Compound	System	Theory	Remark	Result
gas-phase electron–SnCl(NH2)2 collision process yielding the Sn(NH2)2⁺ fragment ion, a neutral Cl atom and 2 free electrons	-	CCSD(T)//ωB97X-D3(BJ)	not checked against measurements	thermochemical onset at 0 K 10.53 eV
Hf0.5Zr0.5O2 (polar orthorhombic Pca2₁) doped with Co on 6.25% of the cation sublattice and charge-balanced by vacancies on 3.12% of O sites	stress-free, one quasi-random Hf15Zr15Co2O62 cell, single domain, axis 1 the long one and 3 along the polarization as counted from fluorite	GGA-PBEsol	not checked against measurements; the gap is narrow, which makes responses unsure	stiffness tensor element c11 346 GPa; stiffness tensor element c22 358 GPa; stiffness tensor element c33 368 GPa; stiffness tensor element c23 128 GPa; stiffness tensor element c13 116 GPa; stiffness tensor element c12 141 GPa
A-La2O3	Cr_La, in its lowest form at each charge	DD-r2SCAN	the supercell may bias an open shell's anisotropy; not checked against measurements	dE_f/dε_∥ ((001) biaxial strain, tension positive, charge state -1, EF = E_VBM) -63 meV/%; lowest slope of formation energy vs. tensile strain among defect orientations, uniaxial stress along [100], charge -1, Fermi level at the valence band maximum -60 meV/%; maximum strain derivative of the defect formation energy over orientations, uniaxial tension along [100], charge state -1, Fermi level at the VBM 12 meV/%
Ga-Zn-O in the amorphous phase (Ga:Zn at. ratio 1:5)	Zn atom (bonded to 5 O; to 4 O without the defect; 3.96 Å from the defect) at an O vacancy holding two H (charge 0; as two H on metals; the missing O was bonded to 2 Ga and 1 Zn; nearest metals Ga at 1.7 Å, Zn at 1.9 Å, Ga at 2.9 Å, Zn at 3.4 Å and Zn at 3.6 Å)	LAK on r2SCAN geometries	such values missed their lab check; a learned potential made the glass; includes a lasting rearrangement of the glass	C_Q(⁶⁷Zn) 13.5 MHz
In-Ga-O in the amorphous phase, cation composition In:Ga = 2:1	-	HSE06	a learned potential made the glass; this method's gaps are too narrow, to judge by measurements; larger cells give narrower gaps	calculated Eg (incl. band tails) 2.44 eV
BF2(ads) on Ir(211)	-	RPBE//rev-vdW-DF2	the same calculation in rev-vdW-DF2 missed its lab check	energy of formation from HF(g), BH3(g) and H2(g) -3.34 eV
methylated a-SiO2 representing SiOCH, with surface densities of 2.8 nm⁻² for Si-CH3 and 1.4 nm⁻² for OH	H2 adsorbed on a full inhibitor layer of butylphosphonic acid (bound by BuPO3H2 + OH* → PC4H10O3* + H2O; 0.7 per nm²), 1.45 nm² cell, gas at 10 Pa	transition-state theory on r2SCAN+rVV10	this method missed its lab check on layers' densities and losses; one patch of a glass that a learned potential made; the slab may have a lower form	log10(equilibrium coverage) of the molecularly adsorbed species at 250 °C, as a fraction of sites and with reactions neglected -8.1
wurtzite Al0.75Sc0.25N with Zn on 8.33% of the cation sites and O on 8.33% of the anion sites	stress-free, one quasi-random Al32Sc12Zn4N44O4 cell	r2SCAN+rVV10	-	Al effective coordination number 4.0; mean bond length at Al sites 1.896 angstrom; Zn effective coordination number 3.8; mean bond length at Zn sites 2.022 angstrom; Sc effective coordination number 4.0; mean bond length at Sc sites 2.067 angstrom
In-Zn-O in the amorphous phase (In:Zn at. ratio 1:5)	Zn atom (bonded to 4 O; 2.85 Å from the defect) at interstitial H (charge -1; as a hydroxyl; nearest metals Zn at 2.3 Å, Zn at 2.3 Å, In at 2.5 Å, Zn at 2.6 Å and Zn at 2.6 Å)	HSE06 on r2SCAN geometries	such values missed their lab check; a learned potential made the glass; it may ionize in a larger cell; metals trap two of the electrons, and in HSE06 such forms are almost never as stable as charge +1; includes a lasting rearrangement of the glass	C_Q(⁶⁷Zn) -23.1 MHz
bare Ru(0001)	reaction HfI4 → HfI3* + I* at a full inhibitor layer of butanal (bound by butanal → C4H7O* + ½ H2; 3.8 per nm²), less one molecule per cell,, 1.57 nm² cell	rev-vdW-DF2//r2SCAN+rVV10	not checked against measurements; the inhibitors move aside, over an unknown barrier	reaction energy before product desorption, relative to the separated reactants -3.82 eV
gas-phase dissociative ionization e⁻ + InMe2(Me-amd) → InMe(Me-amd)⁺ + CH3 + 2 e⁻	Me-amd: N,N'-dimethylacetamidinato	r2SCAN-D4//ωB97X-D3(BJ)	not checked against measurements	thermochemical onset at 0 K 8.00 eV
the gas-phase dissociative electron attachment e⁻ + CuCp(C2H4) → CuCp⁻ + C2H4	-	ωB97M-V//ωB97X-D3(BJ)	not checked against measurements; a structure keeps a stray imaginary mode	thermochemical onset at 0 K 0.90 eV